First-principles data

formula	space group	case	experiment	theory	modulus of rigidity (G) [GPa]	Young's modulus (Y) [GPa]
CsFeMoO5	P31	-	-	r2SCAN meta-GGA	5	14
ZrTiWMn3	P63mc	-	-	r2SCAN meta-GGA	75	187
cubic H1 Li1	F-43m	-	H1 Li1 (Fm-3m): shear modulus 36.5 GPa (polycrystal, 298 K, 7Li isotope, Voigt average of single-crystal constants, ultrasound), Young's modulus 79.3 GPa (polycrystal, 298 K, 7Li isotope, Voigt average of single-crystal constants, ultrasound)	r2SCAN+rVV10	17	42
Fe4Ir	I4/m	-	-	r2SCAN meta-GGA	88	230
CaFe3Ti4O12	Im-3	-	-	r2SCAN+U	113	288
orthorhombic I2 Sr1	Pbca	-	-	r2SCAN meta-GGA	9	24
CaLaMnTaO6	P21	-	-	r2SCAN+U	66	172
orthorhombic Fe5 Ga1 Mn2 N8	Cmm2	-	-	r2SCAN meta-GGA	62	165
orthorhombic B4 Mn2 W3	Imm2	-	-	r2SCAN meta-GGA	188	452
cubic Cr2 O4 Zn1	Fd-3m	-	-	r2SCAN+U	79	209
tetragonal Ge2 Li1 Mg1 Mn2	P4mm	-	-	r2SCAN meta-GGA	35	86
hexagonal B1 Pt1	P63/mmc	-	-	DFT (PBEsol)	54	151
orthorhombic Fe1 P3 Si2	Imm2	-	-	DFT (PBEsol)	49	128
triclinic P1 S4 Sc1	P-1	-	-	r2SCAN+rVV10	15	37
orthorhombic Pr1 Zn3	Pnma	-	-	r2SCAN meta-GGA	30	78
Ti5SnTe3	Cm	-	-	DFT (PBEsol)	39	100
Be3WN4	I-42m	-	-	r2SCAN meta-GGA	117	292
tetragonal Ir1 Mn2 Pd4 Zn5	P4/mmm	-	-	r2SCAN meta-GGA	65	172
tetragonal Al8 Ir1 Rh7	P4/mmm	-	-	r2SCAN meta-GGA	115	293
gamma-FeO(OH)	Cmc21	-	-	r2SCAN+U+rVV10	51	132
LaThCo4B4	P4/mmm	-	-	r2SCAN meta-GGA	98	244
RuO2	Pa-3	no spin	-	r2SCAN meta-GGA	164	418
Zr6Ta2NbC2N7	P63mc	-	-	r2SCAN meta-GGA	173	432
1T-SnSe2	-	-	-	r2SCAN+rVV10	20	49